Simulation summary

formula, method, nearest-neighbour distance to Ir at the foot of the step [Å], Bader net atomic charge at the bottom of the step [e], Hirshfeld local magnetic moment magnitude at the bottom of the step [Bohr magnetons]
a single Hf adatom at a close-packed step of Ir(100), r²SCAN+rVV10, 2.59, 1.67, 0.00